HSE06 run on Fe3Co4Pd3 (P3m1) finished: density of states within about 0.2 eV of the Fermi level = 0.349 states/eV per atom, spin polarisation near the Fermi level = -35.38 %, largest spin moment on one atom = 3.216 μB